Computed values

r2SCAN+rVV10 predicts that a 5-atom Ru cluster on monolayer MoTe2 (lowest flat-lying form) (remark: the flat form isn't level) has a shortest Ru-Ru distance in the cluster of 2.30 Å, a shortest adsorbate–Te(surface) distance of 2.43 Å, a Q_Bader of the cluster of -0.32 e, a net Hirshfeld spin moment of the cluster of 2.0 μ_B and a cluster–substrate binding energy excluding the relaxation of the detached cluster (positive = bound) of 6.52 eV.